{"formula": "amorphous Mg0.6Zr0.4O1.4 on Ge7Sn", "xc": "dielectric-dependent PBE0", "remark": "a learned potential made the glass; this method failed its lab check", "computed Eg (insulator) [eV]": 6.018}
{"formula": "NiSi2 on InGaAs2(110)", "xc": "r²SCAN with HSE06 band edges", "remark": "this method failed a lab check: a barrier's change between two contacts on one III–V crystal; this method failed a lab check: a barrier's change between two nitrides or other such compounds on Si or Ge", "barrier height ΦBn [eV]": -0.07, "barrier height ΦBp [eV]": 0.59}